Within HSE06 hybrid DFT, MgSnF6 [R-3] is found to have a volume of 14.6 Å³ per atom.
Within DFT (PBEsol), tetragonal intermetallic Y₅Cu₄Al(110) surface [P4/mmm] (9.7-Å-thick slab) is found to have a work function of 3.34 eV.
Within HSEsol, YbNiGa [Pnma] is found to have a calculated band gap of 0.00 eV.
Cr substituting for Mn in H4MnPO5F [P-1] (1 in 4) was studied in r2SCAN+rVV10, where its lattice constant a equals 5.415 Å, its lattice constant b equals 5.681 Å, its lattice constant c equals 7.811 Å, its mean distance from the doped site to its 6 nearest neighbours equals 2.153 Å and its change in volume per atom equals -0.405 %.
Within HSEsol, a 2D form of orthorhombic thallium oxychloride (TlOCl) [Pmmn] (1L) is found to have a calculated band gap of 2.22 eV.
Ir2Co2PbGeO12 [P31m] was studied in MACE-MPA-0 (machine-learned potential), where its bulk modulus equals 86 GPa.
Within SCAN+rVV10, a neutral interstitial oxygen atom in cubic barium ruthenium hydride (Ba₂RuH₆) [Fm3̄m] (36-site supercell, all Δμ = 0 relative to the elemental phases) is found to have a formation energy of -3.06 eV.
tetragonal cobalt palladium selenide (Co₄PdSe₈) [I4̄m2] was studied in DFT (PBEsol), where its density of states within about 0.4 eV of the Fermi level equals 0.552 states/eV per atom.